Computed values

formula; symmetry; case; method; remark; result; experiment
Li14P2N6O3; P-3; neutral Li vacancy (V_{Li}) (9-fold site), 25-atom cell; r²SCAN; -; "theoretical max. energy gap near EF 4.303 eV; theoretical gap between the highest occupied and lowest unoccupied levels 0.000 eV"; -
Au12Zn3Cu; Im-3m; -; PET-OMat-S (machine-learned potential); -; cell volume per atom 17 Å³ per atom; -
Cd4Zn2Se5Te; P3m1; -; HSE06; -; "theoretical max. energy gap near EF 0.776 eV; theoretical gap between the highest occupied and lowest unoccupied levels 0.776 eV"; -
NiAl2O4; I41/amd; Zn substituting for Ni, 1 in 4; PBEsol+DMFT; -; "largest paramagnetic-state d-shell local moment at long times 1.935 μ_B; highest instantaneous on-site magnetic moment of the d electrons 1.955 μ_B"; -
Sc4SnC2Se; P-6m2; neutral Se-on-Sn antisite, 32-atom cell; LDA; -; density of states within about 0.4 eV of the Fermi energy 0.243 states/eV per atom; -
RbCrSe2 (11-20); P-3m1; 3.8 Å film; PBEsol; -; work function 3.3 eV; -
Ag2HgGeS2Se2; C2; neutral S-on-Se antisite defect (S_{Se}), 32-atom cell; r2SCAN+D3(BJ); -; "theoretical max. energy gap near EF 0.284 eV; theoretical gap between the highest occupied and lowest unoccupied levels 0.284 eV"; -
cinnabar (HgS); P3221; Bi substituting for S, 1 in 12; r2SCANh; doubtful: the moment doesn't fit the electron count, so bands are partly filled on this k-mesh; "theoretical max. energy gap near EF 0.642 eV; theoretical gap between the highest occupied and lowest unoccupied levels 0.000 eV; net spin magnetisation per cell 0.500 μ_B; largest local magnetic moment (spin contribution) 0.177 μ_B"; undoped HgS (red, P3121): band gap 2.07 eV
CaO4Cl2; -; sheet; PBEsol; -; ionization potential 4.8 eV; -
Fe3Ir; -; (100) film, about 8 Å thick ({0001} on the underlying hexagonal axes); PBEsol+DMFT; -; "largest paramagnetic-state d-shell local moment at long times 1.695 μ_B; highest instantaneous on-site magnetic moment of the d electrons 2.383 μ_B; QP mass enhancement 2.741"; -
Sc3AsTe3; P21/m; -; MS-PBEl; -; density of states within about 0.4 eV of the Fermi energy 0.170 states/eV per atom; -
Zr3Mn8Ga; P3m1; neutral Zr vacancy (V_{Zr}) (next to 1 Ga, 12 Mn and 3 Zr), 36-atom cell; HISS; -; "density of states within about 0.4 eV of the Fermi energy 0.409 states/eV per atom; spin polarization ratio near the Fermi energy -17.90 %; largest local magnetic moment (spin contribution) 3.684 μ_B"; -
Zn4STe3 (100); I-42m; 5.9 Å film; PET-MAD-S 1.6 (machine-learned potential); -; surface formation energy 0.3 J m⁻²; -
Sc3CoGa3Ge2; P31m; Cu substituting for Ge, 1 in 6; HSE06; -; density of states within about 0.4 eV of the Fermi energy 0.217 states/eV per atom; -
Ba2Cu3BiO6; P4/mmm; -; r²SCAN; -; cell volume per atom 15 Å³ per atom; -
PtAu4 (101); I4/m; 3.4 Å film; BEEF-vdW; doubtful: it includes the strain energy of another functional's geometry; surface formation energy 1.0 J m⁻²; -
Au3AgIn5; I-4m2; -; HSE06; doubtful: it includes the strain energy of another functional's geometry; heat of formation -0.2 eV per atom; -
Ag2HgGeSe4; I-42m; (100) surface, 5.9 Å film; HSE06; doubtful: it includes the strain energy of another functional's geometry; surface formation energy 0.4 J m⁻²; -
HfZrTi2Pd4Cu4Al4; I-42m; -; AM05; -; "density of states within about 0.4 eV of the Fermi energy 0.447 states/eV per atom; HfTiPd2Cu2Al2–ZrTiPd2Cu2Al2 mixing energy (P-4m2 endmembers as reference) 0.018 meV atom⁻¹"; -
Ti4C3Ge MAX phase; -; -; r2SCAN+SOC; -; heat of formation -1.0 eV per atom; -
ScPdAu4; C2/m; (010) surface, 17.3 Å film; PET-OMAD-S (machine-learned potential); -; surface formation energy 1.3 J m⁻²; -
TaV2C2; R-3m; Zr-for-vanadium substitution (Zr_{V}), 1 in 14; HSE06; -; energy of substitution -0.1 eV; -
CaFe6Ge6; P6/mmm; Pt-for-Fe substitution (Pt_{Fe}), 1 in 18; PBEsol; doubtful; "a 5.020 angstrom; lattice constant c 8.021 angstrom; average bond length at the dopant site (10 nearest neighbors) 2.610 angstrom; volumetric strain based on volume per atom 1.459 %"; -
ScV3Ru4; P4/mmm; -; HSE06; -; theoretical energy gap 0.0 eV; -